harmonic transition-state theory on RPBE//rev-vdW-DF2 predicts that the elementary step Al(CH<sub>3</sub>)<sub>3</sub>* → Al(CH<sub>3</sub>)<sub>2</sub>* + CH<sub>3</sub>* on Ru(10-15) in the presence of 7.4 preadsorbed CH<sub>3</sub> per nm² (lateral cell area: 1.35 nm²) (remark: the layer rearranges into a higher form than its reference, and a lower one may exist; any barrier to entering the layer is left out; may be too fast, as any rise to the separated fragments isn't counted) has a log10 of the reactive uptake coefficient at 300 °C, excluding site blocking by the layer of -20.2. harmonic transition-state theory on rev-vdW-DF2 predicts that the reaction Ru(acac)3* → Ru(CH3C(O)CC(CH3)O)(acac)2* + H* on Al-terminated RuAl(100) precovered with 1.9 CH3CH(CH2)CH3 per nm² (1.61 nm² cell, acac: acetylacetonate) (remark: this method missed its lab check on clean surfaces' barriers; any barrier to entering the layer is left out; may be too fast, as any rise to the separated fragments isn't counted) has a log10 of the reactive uptake coefficient at 300 °C, excluding site blocking by the layer of 0.0. harmonic transition-state theory on rev-vdW-DF2 predicts that the elementary step IrCl(CO)<sub>3</sub>* → Ir(CO)<sub>3</sub>* + Cl* on B-covered Ir(111) with 21.3 preadsorbed B atoms per nm² (lateral cell area: 1.03 nm²) (remark: this method missed its lab check on clean surfaces' barriers; the surface itself rearranges; the layer rearranges into a higher form than its reference, and a lower one may exist; the search may have missed a lower arrangement of the layer; no saddle, as the path falls straight to the products; may be too fast, as any rise to the separated fragments isn't counted) has a common logarithm of the reaction probability per molecule striking the surface from the gas at 300 °C of 0.0. harmonic transition-state theory on optB88-vdW//rev-vdW-DF2 gives the elementary step SiH<sub>4</sub>* → SiH<sub>3</sub>* + H* on F-covered Mo(321) with 10.8 preadsorbed F atoms per nm² (lateral cell area: 1.11 nm²) (remark: the same calculation in rev-vdW-DF2 missed its lab check on clean surfaces' barriers; the saddle has no imaginary mode on a rigid slab; the layer rearranges into a higher form than its reference, and a lower one may exist) a log10 of the reactive uptake coefficient at 300 °C, excluding site blocking by the layer of -0.6. harmonic transition-state theory on optB88-vdW//rev-vdW-DF2 gives the surface reaction Rh(hfac)(CO)<sub>2</sub>* -> Rh(CF<sub>3</sub>C(O)CC(CF<sub>3</sub>)O)(CO)<sub>2</sub>* + H* over the (111) facet of Rh precovered with 7.6 O per nm² (1.57 nm² cell, hfac: hexafluoroacetylacetonate) (remark: the same calculation in rev-vdW-DF2 missed its lab check on clean surfaces' barriers; the layer has a lower arrangement that the search missed; the barrier may be too high, as the path starts above the reactants' lowest state; the surface itself rearranges; the layer rearranges into a higher form than its reference, and a lower one may exist; the search may have missed a lower arrangement of the layer; may be too fast, as any rise to the separated fragments isn't counted) a log10 of the reactive uptake coefficient at 300 °C, excluding site blocking by the layer of -10.4. harmonic transition-state theory on RPBE//rev-vdW-DF2 predicts that the reaction Co(tmeda)Cl2* → Co(CH3N(CH2)CH2CH2N(CH3)CH3)Cl2* + H* on Si-terminated CoSi2(111) precovered with 2.7 N(CH3)2 per nm² (1.49 nm² cell, tmeda: tetramethylethylenediamine) (remark: may be too fast, as any rise to the separated fragments isn't counted; further bonds break past the saddle) has a log10 of the reactive uptake coefficient at 300 °C, excluding site blocking by the layer of -34.1. harmonic transition-state theory on rev-vdW-DF2 predicts that SiH<sub>3</sub>CH<sub>3</sub>* dissociation into SiH<sub>2</sub>CH<sub>3</sub>* and H* on Si-terminated Mo<sub>3</sub>Si(110) with 11.1 preadsorbed C atoms per nm² (lateral cell area: 1.35 nm²) (remark: this method missed its lab check on clean surfaces' barriers; the layer has a lower arrangement that the search missed; the surface itself rearranges; counts from the reactant's rearranged layer; may include a further rebuilding of the surface; any barrier to entering the layer is left out) has a log10 of the reactive uptake coefficient at 300 °C, excluding site blocking by the layer of -4.2. harmonic transition-state theory on optB88-vdW//rev-vdW-DF2 gives the reaction Ni(Me-amd)2* → Ni(CH3NC(CH3)NCH2)(Me-amd)* + H* on Ni/Si-terminated NiSi(111) precovered with 2.6 Si per nm² (1.54 nm² cell, Me-amd: N,N'-dimethylacetamidinate) (remark: the same calculation in rev-vdW-DF2 missed its lab check on clean surfaces' barriers; the saddle has no imaginary mode on a rigid slab; DFT didn't follow the whole path; may be too fast, as any rise to the separated fragments isn't counted) a common logarithm of the reaction probability per molecule striking the surface from the gas at 300 °C of 0.0. harmonic transition-state theory on r2SCAN+rVV10//rev-vdW-DF2 gives the reaction ScCp2Cl* → ScCp2* + Cl* on Al/Sc-terminated Al3Sc(111) precovered with 10.3 H per nm² (2.03 nm² cell) (remark: the same calculation in rev-vdW-DF2 missed its lab check on clean surfaces' barriers; any barrier to entering the layer is left out; may be too fast, as any rise to the separated fragments isn't counted) a log10 of the reactive uptake coefficient at 300 °C, excluding site blocking by the layer of -2.0. harmonic transition-state theory on rev-vdW-DF2 predicts that the reaction NiCp(NO)* → Ni(NO)* + (Cp)* on Al/Ni-terminated NiAl(110) precovered with 10.7 H per nm² (lateral cell area: 0.94 nm²) (remark: this method missed its lab check on clean surfaces' barriers; the barrier may be too high, as the path starts above the reactants' lowest state; the saddle has no imaginary mode on a rigid slab; the layer rearranges into a higher form than its reference, and a lower one may exist; may be too fast, as any rise to the separated fragments isn't counted) has a log10 of the reactive uptake coefficient at 300 °C, excluding site blocking by the layer of -17.6. harmonic transition-state theory on RPBE//rev-vdW-DF2 predicts that the reaction Co(tmeda)Cl2* → Co(CH3N(CH2)CH2CH2N(CH3)CH3)Cl2* + H* on Co/Si-terminated CoSi(100) precovered with 5.1 CH3 per nm² (1.56 nm² cell, tmeda: tetramethylethylenediamine) (remark: the barrier may be too low, as DFT didn't follow the whole path; may be too fast, as any rise to the separated fragments isn't counted) has a log10 of the reactive uptake coefficient at 300 °C, excluding site blocking by the layer of -23.6. harmonic transition-state theory on RPBE//rev-vdW-DF2 predicts that H loss from Si<sub>2</sub>H<sub>6</sub>* to form SiH<sub>3</sub>SiH<sub>2</sub>* and H* on the Si-terminated (112) facet of tetragonal-phase WSi<sub>2</sub> already carrying 14.5 Si adatoms per nm² (lateral cell area: 1.24 nm²) (remark: the surface itself rearranges; the layer rearranges into a lower form than its reference; the search may have missed a lower arrangement of the layer) has a common logarithm of the reaction probability per molecule striking the surface from the gas at 300 °C of -7.7. harmonic transition-state theory on optB88-vdW//rev-vdW-DF2 predicts that the reaction AlCl3* → AlCl2* + Cl* on Al-terminated Al3Ti(110) precovered with 8.6 CH3 per nm² (1.4 nm² cell) (remark: the same calculation in rev-vdW-DF2 missed its lab check on clean surfaces' barriers; the layer has a lower arrangement that the search missed; the barrier may be far too high, as the path may not begin at the reactant's lowest pose; the surface itself rearranges; counts from the reactant's rearranged layer; the top may be too high, as its layer is in a higher form than the reactant's; the layer is metastable; only an estimate, as no saddle converged; may be too fast, as any rise to the separated fragments isn't counted) has a log10 of the reactive uptake coefficient at 300 °C, excluding site blocking by the layer of -18.8. harmonic transition-state theory on optB88-vdW//rev-vdW-DF2 predicts that the reaction AlH3(N(CH3)3)* → AlH2(N(CH3)3)* + H* on Al/Ir-terminated IrAl(110) precovered with 15.6 Ir per nm² (1.02 nm² cell) (remark: the same calculation in rev-vdW-DF2 missed its lab check on clean surfaces' barriers; may be too fast, as any rise to the separated fragments isn't counted) has a common logarithm of the reaction probability per molecule striking the surface from the gas at 300 °C of 0.0. harmonic transition-state theory on RPBE//rev-vdW-DF2 predicts that the reaction Cu(hfac)(vtms)* → Cu(CF3C(O)CC(CF3)O)(vtms)* + H* on Al-terminated θ-CuAl2(001) precovered with 1.6 hfac per nm² (1.83 nm² cell, hfac: hexafluoroacetylacetonate, vtms: vinyltrimethylsilane, SiC5H12) (remark: the surface itself rearranges; the layer rearranges into a higher form than its reference, and a lower one may exist; may be too fast, as any rise to the separated fragments isn't counted) has a log10 of the reactive uptake coefficient at 300 °C, excluding site blocking by the layer of -34.2. harmonic transition-state theory on rev-vdW-DF2 predicts that the reaction SiH3N(CH3)2* → N(CH3)2* + SiH3* on Si-terminated PtSi(011) (axes b < a < c) precovered with 3.8 N(CH3)2 per nm² (lateral cell area: 1.58 nm²) (remark: this method missed its lab check on clean surfaces' barriers; any barrier to entering the layer is left out; may be too fast, as any rise to the separated fragments isn't counted) has a log10 of the reactive uptake coefficient at 300 °C, excluding site blocking by the layer of -7.5.